G0W0+BSE predicts that orthorhombic seleninyl fluoride (SeOF₂) (Pca2₁) (at 8 GPa) has a binding energy Eb of the lowest-energy direct exciton of 0.815 eV and a refractive index at λ = 589 nm from the Bethe–Salpeter equation of 1.925. PBEsol gives cubic ZnPd₃ (Pm3̄m) (-0.75% biaxial strain in the (001) plane) a computed bandgap of 0.00 eV. GW (G0W0 from PBEsol) predicts that InGaBP3 (P3m1) (-2% uniaxial strain along [0001]) has a computed minimum direct band gap of 0.661 eV. PBEsol predicts that tetragonal NiFe₂Mn (I4/mmm) (+1% biaxial strain in the (001) plane) (remark: doubtful) has a total magnetic moment per atom of 0.50 Bohr magnetons per atom. PET-MAD-S 1.6+D3(BJ) (machine-learned potential) gives zinc-blende GaN (F-43m) a κl,avg (300 K) of 234.0 W/m·K and a κl,avg (300 K, no isotope scattering) of 333.5 W/m·K. In the lab, GaN (wurtzite, P63mc) shows a thermal conductivity of 2.3 W/(cm K) (298 K). PET-OMat-S (machine-learned potential) predicts that cubic GaAuYLi (F4̄3m) has a lowest zone-center optical phonon frequency (negative if imaginary) of 75.34 cm⁻¹. HSE06 predicts that trigonal NbHfN₂ (P3̄m1) (2 + 2 superlattice) has a DOS within ~0.4 eV of EF of 0.169 states/eV per atom. HSE06 predicts that PdSiTe (F-43m) (on the lattice of PdGeTe) has a DOS within ~0.2 eV of EF of 0.114 states/eV per atom.